Crystal & Space group & System & Functional & Result \\
\hline
GeSi$_3$ & P$\bar{4}$m2 & yttrium at the silicon position (Y$_{\mathrm{Si}}$), ordered alloy, host site 2g (neighbors: 2 × Si, 2 × Ge, ⟨d⟩ = 2.38 Å) & r2SCAN & distance from the Y atom to its nearest neighbour, Ge (charge +1) 2.68 Å; displacement of the Y atom from the lattice site (charge +1) 0.95 Å; distance from the Y atom to its nearest neighbour, Si (charge 0) 2.65 Å; displacement of the Y atom from the lattice site (charge 0) 1.42 Å; distance from the Y atom to its nearest neighbour, Si (charge -1) 2.79 Å; displacement of the Y atom from the lattice site (charge -1) 0.95 Å \\
diamond-cubic Ge & Fd-3m & Y on Ge's site & DD-RSH-CAM & distance from the Y atom to its nearest neighbour, Ge (charge 0) 2.75 Å; displacement of the Y atom from the lattice site (charge 0) 1.14 Å; distance from the Y atom to its nearest neighbour, Ge (charge -1) 2.78 Å; displacement of the Y atom from the lattice site (charge -1) 1.18 Å \\